At the RPBE level, Mn_Cu at the metastable Σ5 (310)[001] STGB in θ-CuAl2 (one solute atom per 0.91 nm²) (remark: not checked against measurements) shows an E_seg,min (from a substitutional site in bulk CuAl2, negative if bound) of -0.11 eV.